- rhombohedral ordered InP₀.₆As₀.₄ (R3m, rhombohedral), (112̄0)-oriented surface, 4.2 Å film: DFT-PBEsol E_surf 0.5 J m⁻²
- NiCu (C2/m), (100) surface, 8.1 Å film: DFT-PBEsol E_surf 2.0 J m⁻²